Crystal  System  Functional  Remark  Smallest eigenvalue of the on-site force-constant matrix of Mg [eV/Å²]  Mg self-force constant in the principal direction of intermediate stiffness [eV/Å²]  on-site spring constant k_max of magnesium in the direction of greatest stiffness [eV/Å²]
c-BN  magnesium interstitial defect (Mgᵢ), neutral charge state  HSE06  from a small supercell, whose images affect the defect strongly  30.0  30.7  62.9